Calculated properties

Within r²SCAN+U, Ni3Mo2O11Te(11-1) surface in C2/m, monoclinic (terminated by O over NiO, O and NiO2) is found to have an azimuthally averaged tensile surface stress of 1.0 N/m.
Zr replacing Sc in ScBiTe3 in R3m, rhombohedral was studied in r²SCAN+rVV10 with HSE06 band edges, where its ZPL (h⁺ capture at q = 0) equals 0.86 eV, its reorganization energy for hole capture by the q = 0 defect equals 0.11 eV, its photoluminescence peak energy for radiative recombination of a valence-band hole with the defect in charge state 0 equals 0.75 eV and its emission FWHM at 300 K for hole capture in charge state 0 equals 0.17 eV.